{"compound": "Lu2SbTe", "space_group": "P4/mmm", "method": "PBEsol", "Debye temperature ΘD from the average sound velocity [K]": 228.0}
{"compound": "Li4Mg3ZnAs4", "space_group": "P-43m", "method": "SCAN", "effective mass of electrons [mₑ]": 0.32}
{"compound": "Ga4PAs3", "space_group": "I-42m", "method": "GFN1-xTB (tight binding)", "average volume per atom [Å³ per atom]": 23.6}
{"compound": "Sr2TaNO3", "space_group": "Cmcm", "method": "HSE03", "calculated band gap [eV]": 1.81}
{"compound": "HfPd", "space_group": "P21/m", "method": "r2SCAN", "average volume per atom [Å³ per atom]": 18.5}
{"compound": "HfPt4", "space_group": "I4/m", "method": "PBEsol", "frequency of the lowest Γ-point optical mode (negative values denote imaginary frequencies) [1/cm]": 100.1}
{"compound": "Al2S2Te", "space_group": "I41md", "method": "LDA", "C44 [GPa]": 23.65, "highest Γ-point phonon frequency of the simulation cell [1/cm]": 482.0, "ν_VRH": 0.215, "polycrystalline longitudinal sound velocity [km s⁻¹]": 4.172, "aggregate shear-wave velocity VS [km s⁻¹]": 2.514, "Debye temperature ΘD from the average sound velocity [K]": 286.9}
{"compound": "GaAl3N4", "space_group": "C2/m", "system": "-2% biaxial strain in the (001) plane", "method": "PBEsol", "remark": "without LO-TO splitting", "highest-frequency Γ mode without LO–TO splitting [1/cm]": 747}
{"compound": "Ti3MoSi2", "space_group": "Fmm2", "method": "r2SCAN", "average distance between Mo and its 15 nearest neighbours [Å]": 2.953}
{"compound": "Li4BaBi2", "space_group": "R-3m", "method": "MVS", "effective mass of electrons [mₑ]": 0.41}
{"compound": "MgSnS2", "space_group": "P3m1", "method": "SevenNet-l3i5 (machine-learned potential)", "bulk modulus B0 [GPa]": 41}
{"compound": "magnesium azide", "space_group": "Fddd", "method": "r2SCAN", "formation energy from the elements [eV per atom]": 0.09}
{"compound": "RbK3Zn2Se4", "space_group": "Cm", "method": "r2SCAN+D3(BJ)", "average volume per atom [Å³ per atom]": 29.3}
{"compound": "Ag2BiGaSe4", "space_group": "I-4", "method": "PBEsol", "remark": "without LO-TO splitting", "highest-frequency Γ mode without LO–TO splitting [1/cm]": 223}
{"compound": "Ta3In", "space_group": "P4/mmm", "system": "+2.4% uniaxial strain along [001]", "method": "LDA", "mean density of states in a window of roughly ±0.2 eV centred on EF [states/eV per atom]": 0.555, "Fermi-surface average of vF [10⁵ m/s]": 3.692, "energy relative to the unstrained structure [meV atom⁻¹]": 3.865, "uniaxial stress (+ tensile, − compressive) [GPa]": 3.068}
{"compound": "RbMgBiBr6", "space_group": "P312", "method": "PBEsol", "average volume per atom [Å³ per atom]": 37.0}